Crystal	Symmetry	System	Functional	Remark	Result
beta-SiC	-	indium substituting for carbon, +2 charge state with 3 unpaired e⁻	HSE	its small supercell probably lowers the symmetry; from a small supercell, whose images affect the defect strongly	isotropic on-site force constant of In 16.9 eV/Å²
ZnInGaO4	R3m	ordered structure model	HSE	-	In self-force constant along the softest principal axis 10.3 eV/Å²; on-site IFC of In (intermediate axis) 19.5 eV/Å²; on-site force constant of In along the stiffest direction 19.5 eV/Å²
zinc-blende InP	F-43m	-	r²SCAN	-	isotropic on-site force constant of In 9.1 eV/Å²
AlSb	F-43m	In on Al's site, neutral	r²SCAN	-	isotropic on-site force constant of In 7.6 eV/Å²
zinc-blende GaP	F-43m	indium substituting for gallium, electrically neutral	HSE	-	isotropic on-site force constant of In 10.9 eV/Å²
rutile SnO2	P4_2/mnm	indium substituting for tin, q = -1	HSE	-	In self-force constant along the softest principal axis 13.2 eV/Å²; on-site IFC of In (intermediate axis) 18.5 eV/Å²; on-site force constant of In along the stiffest direction 25.2 eV/Å²
α-Al2O3	-	indium substituting for aluminum, electrically neutral	GGA-PBEsol	-	In self-force constant along the softest principal axis 19.2 eV/Å²; on-site IFC of In (intermediate axis) 29.0 eV/Å²; on-site force constant of In along the stiffest direction 29.0 eV/Å²
zinc-blende BP	F-43m	In on B's site, neutral	GGA-PBEsol	from a small supercell, whose images affect the defect strongly	isotropic on-site force constant of In 19.0 eV/Å²